Simulation summary

Within PET-MAD-S 1.6 (machine-learned potential), Pb2SbTaO6 (space group P4/mmm) (external pressure of 8 GPa) is found to have a V/N of 13.6 Å3/atom.